First-principles data

## LiAg3Si2O6 [Pc, No. 7]
HSE06 results
calculated band gap: 2.31 eV